Simulation summary

| compound | space group | method | result |
|---|---|---|---|
| Ga4Pd3NiY2 | P-4m2, #115 | r²SCAN | 4s orbital population per Ga atom (occupied states) 1.2; gallium 4s band centre (filled states only, Fermi level at zero) -6.81 eV; 4p orbital population per Ga atom (occupied states) 2.3; gallium 4p band centre (filled states only, Fermi level at zero) -2.98 eV |
| Ir3MgLa2P4 | P-4m2, #115 | r²SCAN | 5d orbital population per La atom (occupied states) 2.3; lanthanum 5d band centre (filled states only, Fermi level at zero) -3.19 eV; 4f orbital population per La atom (occupied states) 0.2; lanthanum 4f band centre (filled states only, Fermi level at zero) -1.98 eV; 5d orbital population per Ir atom (occupied states) 8.0; iridium 5d band centre (filled states only, Fermi level at zero) -3.28 eV |
| GaPdZr4 | P4/mcc, #124 | r²SCAN | 4p orbital population per Ga atom (occupied states) 2.5; gallium 4p band centre (filled states only, Fermi level at zero) -2.16 eV |
| Ga2MgTeO6 | C2/c, #15 | r²SCAN | 5p orbital population per Te atom (occupied states) 1.8; barycentre of the filled part of the Te 5p band referenced to the valence band edge E_v -4.92 eV; 2p orbital population per O atom (occupied states) 5.0; barycentre of the filled part of the O 2p band referenced to the valence band edge E_v -3.07 eV |
| Sn4Ni2LaSr | Amm2, #38 | r²SCAN | 5s orbital population per Sn atom (occupied states) 1.4; tin 5s band centre (filled states only, Fermi level at zero) -7.60 eV; 5p orbital population per Sn atom (occupied states) 3.0; tin 5p band centre (filled states only, Fermi level at zero) -2.72 eV |
| Ir2YCaGe4 | Immm, #71 | r²SCAN | 4p orbital population per Ge atom (occupied states) 2.9; germanium 4p band centre (filled states only, Fermi level at zero) -3.21 eV |
| Am3Mn4YO12 | Pm, #6 | r²SCAN+U | 5f orbital population per Am atom (occupied states) 6.2; americium 5f band centre (filled states only, Fermi level at zero) -0.83 eV; 2p orbital population per O atom (occupied states) 4.9; oxygen 2p band centre (filled states only, Fermi level at zero) -4.23 eV |
| CrLa6Ge2Se14 | P1, #1 | r²SCAN+rVV10 | 5d orbital population per La atom (occupied states) 1.8; 4f orbital population per La atom (occupied states) 0.2; barycentre of the filled part of the La 4f band referenced to the valence band edge E_v -2.44 eV; 3d orbital population per Cr atom (occupied states) 4.7; barycentre of the filled part of the Cr 3d band referenced to the valence band edge E_v -2.01 eV; 4s orbital population per Ge atom (occupied states) 1.3 |
| BiLaS | P4/nmm, #129 | r²SCAN+rVV10 | 5d orbital population per La atom (occupied states) 1.8; 4f orbital population per La atom (occupied states) 0.2; lanthanum 4f band centre (filled states only, Fermi level at zero) -2.13 eV; 6s orbital population per Bi atom (occupied states) 1.7; bismuth 6s band centre (filled states only, Fermi level at zero) -10.83 eV; 6p orbital population per Bi atom (occupied states) 3.3 |
| ZnAgLa2 | Fm-3m, #225 | r²SCAN | 5d orbital population per La atom (occupied states) 2.4; lanthanum 5d band centre (filled states only, Fermi level at zero) -1.65 eV; 4f orbital population per La atom (occupied states) 0.2; lanthanum 4f band centre (filled states only, Fermi level at zero) -1.17 eV; 4d orbital population per Ag atom (occupied states) 9.7; silver 4d band centre (filled states only, Fermi level at zero) -5.07 eV |
| Pu3TlK4O12 | I4/m, #87 | r²SCAN+U | 3p orbital population per K atom (occupied states) 6.0; barycentre of the filled part of the K 3p band referenced to the valence band edge E_v -12.48 eV; 6s orbital population per Tl atom (occupied states) 1.7; barycentre of the filled part of the Tl 6s band referenced to the valence band edge E_v -2.94 eV; 6p orbital population per Tl atom (occupied states) 0.5; barycentre of the filled part of the Tl 6p band referenced to the valence band edge E_v -4.03 eV |
| SnPd4SrP2 | P4/mmm, #123 | r²SCAN | 3p orbital population per P atom (occupied states) 3.8; phosphorus 3p band centre (filled states only, Fermi level at zero) -4.30 eV |
| Sn2Ru2CeLa | Cm, #8 | r²SCAN | 5p orbital population per Sn atom (occupied states) 2.7; tin 5p band centre (filled states only, Fermi level at zero) -2.74 eV |
| AgPd2As | P4/mmm, #123 | r²SCAN | 4d orbital population per Pd atom (occupied states) 9.3; palladium 4d band centre (filled states only, Fermi level at zero) -2.97 eV; 4d orbital population per Ag atom (occupied states) 9.9; silver 4d band centre (filled states only, Fermi level at zero) -4.45 eV; 4s orbital population per As atom (occupied states) 1.8; arsenic 4s band centre (filled states only, Fermi level at zero) -10.96 eV |
| Mg2FeB6 | Pbam | r²SCAN | 3d orbital population per Fe atom (occupied states) 6.8; iron 3d band centre (filled states only, Fermi level at zero) -1.92 eV; 2p orbital population per B atom (occupied states) 2.8; boron 2p band centre (filled states only, Fermi level at zero) -4.25 eV |
| Cu2YBa2F11 | P32, #145 | r²SCAN+U | 2p orbital population per F atom (occupied states) 5.7; barycentre of the filled part of the F 2p band referenced to the valence band edge E_v -1.97 eV |
| Mn4ScAs2 | P42/mnm, #136 | r²SCAN | 3d orbital population per Sc atom (occupied states) 2.0; scandium 3d band centre (filled states only, Fermi level at zero) -2.31 eV; 3d orbital population per Mn atom (occupied states) 5.7; manganese 3d band centre (filled states only, Fermi level at zero) -2.93 eV; 4s orbital population per As atom (occupied states) 1.6; arsenic 4s band centre (filled states only, Fermi level at zero) -12.62 eV |
| LaNi2Sn | Pnma | r²SCAN | 5d orbital population per La atom (occupied states) 2.2; lanthanum 5d band centre (filled states only, Fermi level at zero) -2.52 eV; 4f orbital population per La atom (occupied states) 0.2; lanthanum 4f band centre (filled states only, Fermi level at zero) -1.75 eV; 3d orbital population per Ni atom (occupied states) 8.9; nickel 3d band centre (filled states only, Fermi level at zero) -1.84 eV |
| Sn4ZnNi3Y2 | P-4m2, #115 | r²SCAN | 5s orbital population per Sn atom (occupied states) 1.4; tin 5s band centre (filled states only, Fermi level at zero) -8.11 eV; 5p orbital population per Sn atom (occupied states) 3.1; tin 5p band centre (filled states only, Fermi level at zero) -3.34 eV |
| LaCaTe2 | P63/mmc, #194 | r²SCAN+rVV10 | 5d orbital population per La atom (occupied states) 2.2; 4f orbital population per La atom (occupied states) 0.2; lanthanum 4f band centre (filled states only, Fermi level at zero) -2.42 eV; 5s orbital population per Te atom (occupied states) 1.7; tellurium 5s band centre (filled states only, Fermi level at zero) -12.00 eV; 5p orbital population per Te atom (occupied states) 4.9 |
| Rh12VTi3 | P4/mmm, #123 | r²SCAN | 3d orbital population per Ti atom (occupied states) 2.7; titanium 3d band centre (filled states only, Fermi level at zero) -2.39 eV; 3d orbital population per V atom (occupied states) 3.7; vanadium 3d band centre (filled states only, Fermi level at zero) -2.28 eV; 4d orbital population per Rh atom (occupied states) 8.2; rhodium 4d band centre (filled states only, Fermi level at zero) -2.92 eV |
| PtIr2V | Ama2, #40 | r²SCAN | 3d orbital population per V atom (occupied states) 3.8; vanadium 3d band centre (filled states only, Fermi level at zero) -2.69 eV; 5d orbital population per Ir atom (occupied states) 7.9; iridium 5d band centre (filled states only, Fermi level at zero) -3.87 eV; 5d orbital population per Pt atom (occupied states) 8.8; platinum 5d band centre (filled states only, Fermi level at zero) -4.61 eV |
| InCu2Ba6 | Immm, #71 | r²SCAN | 5p orbital population per Ba atom (occupied states) 6.0; barium 5p band centre (filled states only, Fermi level at zero) -14.43 eV; 3d orbital population per Cu atom (occupied states) 9.9; copper 3d band centre (filled states only, Fermi level at zero) -2.80 eV; 5s orbital population per In atom (occupied states) 1.7; indium 5s band centre (filled states only, Fermi level at zero) -4.89 eV |
| Pd6HfMg5 | Immm, #71 | r²SCAN | 5d orbital population per Hf atom (occupied states) 3.0; hafnium 5d band centre (filled states only, Fermi level at zero) -3.19 eV; 4d orbital population per Pd atom (occupied states) 9.5; palladium 4d band centre (filled states only, Fermi level at zero) -3.45 eV |